Calculated properties

Q: What does DFT (PBEsol) give for a neutral missing Cr atom (V_{Cr}) in cubic CrAl in Fd-3m (Cr-rich limit, 32-atom supercell)?
A: The defect formation energy is 2.29 eV.